Simulation summary

| Crystal | Space group | Functional | Calculated band gap with SOC [eV] |
|---|---|---|---|
| MgSnTi2 | #123 | r2SCAN meta-GGA | 0.00 |
| Pd6Sb3Y2 | #189 | r2SCAN meta-GGA | 0.00 |